{"compound": "InGaAlSb3", "space_group": "No. 1", "system": "ordered P1 structure with 62% unlike-atom pairs", "method": "DFT (PBEsol)", "energy relative to the Cm order [meV/atom]": 0.190}
{"compound": "W3Mo5N8", "space_group": "No. 164", "method": "DFT (PBEsol)", "remark": "doubtful: it includes the strain energy of another functional's geometry", "energy relative to the Cm order [meV/atom]": -1.669}